Calculated properties

Compound, Space group, System, Theory, Result
Al3Cu8CoTi4, P4/mmm, under 16 GPa pressure, r2SCAN, average volume per atom 12.2 Å^3/atom
NbSc2As3, I4/mmm, -, HSE06, density of electronic states g(E) within roughly 0.2 eV on either side of the Fermi level 0.411 states/eV per atom